DFT results

At the PBEsol+D3(BJ) level, SiS (space group Cmc2₁) (+3% (010) biaxial strain) (remark: doubtful: the cell's symmetry or starting geometry may have kept it from a lower structure) shows an average DOS within approximately ±0.2 eV of the Fermi level of 0.063 states/eV per atom, a total energy per atom referenced to zero strain of 14.31 meV per atom and a half-trace of the in-plane stress tensor (compression negative) of 3.169 GPa.
According to HSE06, SrNi2As2 (space group I4/mmm) (+3% biaxial strain in the (100) plane, other dimensions held) has an average DOS within approximately ±0.2 eV of the Fermi level of 0.392 states/eV per atom, a total energy per atom referenced to zero strain of 16.10 meV per atom and a half-trace of the in-plane stress tensor (compression negative) of 4.410 GPa.
At the rev-vdW-DF2 level, SnCdS₂ (space group P4/mmm) shows an average DOS within approximately ±0.2 eV of the Fermi level of 0.182 states/eV per atom and an average vF of 6.867 10⁵ m/s.
According to HSE06, BaCaIrAgN (space group Imma) (-0.5% (001) biaxial strain) has an average DOS within approximately ±0.2 eV of the Fermi level of 0.374 states/eV per atom, a total energy per atom referenced to zero strain of 0.726 meV per atom and a half-trace of the in-plane stress tensor (compression negative) of -1.057 GPa.
According to r2SCAN+SOC, NbTa3Si2 (space group Fmm2) (on the lattice of HfTa3Si2) has an average DOS within approximately ±0.2 eV of the Fermi level of 0.469 states/eV per atom.
At the PBEsol+SOC level, EuCo2P2 (space group I4/mmm) shows an average DOS within approximately ±0.2 eV of the Fermi level of 1.190 states/eV per atom, a maximum atom-resolved spin moment of 6.349 μB and a largest orbital moment magnitude on any atom of 0.454 μB.
At the MS0 level, Pt3TeSSe4 (space group P3m1) (-1% biaxial strain in the (0001) plane) shows an average DOS within approximately ±0.2 eV of the Fermi level of 0.160 states/eV per atom.
According to PBEsol, Ir₄GeSi (space group P4/mmm) has an average DOS within approximately ±0.2 eV of the Fermi level of 0.858 states/eV per atom, a shear modulus (VRH average) of 58.94 GPa, an aggregate Young's modulus Y (VRH) of 164.5 GPa, a c11 of 337.7 GPa, a c12 of 262.7 GPa and a c13 of 186.6 GPa.
According to HSEsol, ScRuGa (space group Cmcm) has an average DOS within approximately ±0.2 eV of the Fermi level of 0.155 states/eV per atom.
According to r2SCAN, In4GaN3As2 (space group R3m) has an average DOS within approximately ±0.2 eV of the Fermi level of 0.148 states/eV per atom.
According to r2SCAN, TaCu₂Al₃ (space group P4mm) has an average DOS within approximately ±0.2 eV of the Fermi level of 0.428 states/eV per atom, an orientationally averaged unscreened plasma frequency of 5.773 eV, a basal-plane Drude plasma energy ħω_p of 6.132 eV, an unscreened plasma frequency along c of 4.978 eV, a ⟨ρλ⟩ (orientational average) of 10.02 10⁻¹⁶ Ω m² and a basal-plane ρλ of 9.041 10⁻¹⁶ Ω m².
At the PBEsol level, Ba₃PtAu₂As₃ (space group R32) shows an average DOS within approximately ±0.2 eV of the Fermi level of 0.205 states/eV per atom.
At the PBEsol level, PdCuAl₂ (space group Fm3̄m) shows an average DOS within approximately ±0.2 eV of the Fermi level of 0.205 states/eV per atom, an average vF of 11.96 10⁵ m/s, a shear modulus (VRH average) of 48.02 GPa, an aggregate Young's modulus Y (VRH) of 130.4 GPa, a c11 of 174.6 GPa and a c12 of 142.2 GPa.
At the LDA level, NiAg₃In₂ (space group P2/m) shows an average DOS within approximately ±0.2 eV of the Fermi level of 0.347 states/eV per atom.
At the r2SCAN+rVV10 level, BaSrMgIn (space group F4̄3m) shows an average DOS within approximately ±0.2 eV of the Fermi level of 0.777 states/eV per atom and an average vF of 4.097 10⁵ m/s.
At the BEEF-vdW level, GeSi₆C (space group P3m1) shows an average DOS within approximately ±0.2 eV of the Fermi level of 0.093 states/eV per atom.
At the PBEsol level, AlB2-type ZrB₂ (+6.75% [112̄0]/[11̄00] shear strain) shows an average DOS within approximately ±0.2 eV of the Fermi level of 0.099 states/eV per atom, a total energy per atom referenced to zero strain of 38.51 meV per atom and a τ of 17.97 GPa.
At the PBEsol level, Li₂BaBiP (space group I4mm) shows an average DOS within approximately ±0.2 eV of the Fermi level of 0.206 states/eV per atom, a shear modulus (VRH average) of 28.66 GPa, an aggregate Young's modulus Y (VRH) of 68.19 GPa, a c11 of 82.58 GPa, a c12 of 14.81 GPa and a c13 of 20.60 GPa.
According to PBEsol, LaPt₃ (space group Pm3̄m) has an average DOS within approximately ±0.2 eV of the Fermi level of 0.629 states/eV per atom, an orientationally averaged unscreened plasma frequency of 5.208 eV and a ⟨ρλ⟩ (orientational average) of 12.36 10⁻¹⁶ Ω m².
At the BEEF-vdW level, CdTlF₆ (space group P1̄) shows an average DOS within approximately ±0.2 eV of the Fermi level of 1.334 states/eV per atom.
According to HSE06, Ca₃AuN (space group Pm3̄m) (under uniaxial strain of +2.4% in the [001] direction, other dimensions fixed) has an average DOS within approximately ±0.2 eV of the Fermi level of 0.449 states/eV per atom, a total energy per atom referenced to zero strain of 3.985 meV per atom and a tension-positive uniaxial stress of 2.291 GPa.
According to HSE06, TaIr₅ (space group Cmmm) (+0.75% (001) biaxial strain) has an average DOS within approximately ±0.2 eV of the Fermi level of 0.390 states/eV per atom, a total energy per atom referenced to zero strain of 3.277 meV per atom and a half-trace of the in-plane stress tensor (compression negative) of 4.710 GPa.
According to r2SCAN, WNbS2Se2 (space group P-6m2) (on the lattice of WVS2Se2) has an average DOS within approximately ±0.2 eV of the Fermi level of 0.459 states/eV per atom.
At the PBEsol level, VGa (space group Cmcm) (+1.5% (001) biaxial strain) shows an average DOS within approximately ±0.2 eV of the Fermi level of 0.630 states/eV per atom, an average vF of 2.618 10⁵ m/s, a total energy per atom referenced to zero strain of 4.378 meV per atom and a half-trace of the in-plane stress tensor (compression negative) of 3.043 GPa.
According to mBEEF, Hf₃TaPd₂ (space group P4mm) (at the lattice parameters of Hf₃ZrPd₂) has an average DOS within approximately ±0.2 eV of the Fermi level of 0.638 states/eV per atom.
According to r2SCAN+SOC, TaRuAl (space group Cmcm) has an average DOS within approximately ±0.2 eV of the Fermi level of 0.358 states/eV per atom.
At the HSE06 level, DyRh₂PtB (space group P4/mmm) shows an average DOS within approximately ±0.2 eV of the Fermi level of 0.040 states/eV per atom, a near-EF spin polarization of -4.36 % and a maximum atom-resolved spin moment of 5.029 μB.
At the HSE06 level, Ta₄AlC₂As (space group P6̄m2) shows an average DOS within approximately ±0.2 eV of the Fermi level of 0.274 states/eV per atom.
At the optB88-vdW level, Yb2ScInO (space group P4/mmm) shows an average DOS within approximately ±0.2 eV of the Fermi level of 0.383 states/eV per atom.
At the LDA level, Ca₃PN₃ (space group P4/mmm) shows an average DOS within approximately ±0.2 eV of the Fermi level of 0.385 states/eV per atom.
At the r2SCAN+rVV10 level, Mn2CoGe (space group F-43m) (remark: doubtful: the run may have ended in a false, metastable or unconverged electronic or spin state) shows an average DOS within approximately ±0.2 eV of the Fermi level of 0.543 states/eV per atom, an average vF of 3.811 10⁵ m/s, a near-EF spin polarization of -31.02 % and a maximum atom-resolved spin moment of 3.792 μB.
According to PBEsol+SOC, Fr2CuCl5 (space group P4/mmm) has an average DOS within approximately ±0.2 eV of the Fermi level of 0.521 states/eV per atom, a maximum atom-resolved spin moment of 0.294 μB and a largest orbital moment magnitude on any atom of 0.033 μB.